DFT results

We ran HISS on P on the O site (P_O) (site 1 of 3) in a sheet of SnI₂O₆F₂ (1 in every 18 substituted) (remark: doubtful) and found that its conduction band minimum below the vacuum level is 4.21 eV.

When the (100) surface of KSnBr3 [Cmcm] (6.4 Å film) is calculated with HISS, the conduction band minimum below the vacuum level is 2.69 eV.

We ran r2SCAN+D4 on a (112̄0)-oriented surface of NiAs-type aluminum phosphide [P6₃/mmc, No. 194] (7.2 Å thick film) and found that its conduction band minimum below the vacuum level is 5.88 eV.

We ran r2SCAN+rVV10 on a (100)-oriented surface of melilite-type Ba₂CuGe₂O₇ (4.2 Å thick film) and found that its conduction band minimum below the vacuum level is 3.46 eV.